First-principles data

## Al2TeSe (P-6m2)
MACE-MPA-0+D3(BJ) (machine-learned potential) results
Voigt–Reuss–Hill shear modulus: 15.29 GPa
Young's modulus (Voigt–Reuss–Hill average): 38.77 GPa
elastic stiffness coefficient c$_{11}$: 67.25 GPa
elastic stiffness coefficient c$_{12}$: 22.07 GPa
elastic stiffness coefficient c$_{13}$: 14.71 GPa
elastic stiffness coefficient c$_{33}$: 31.98 GPa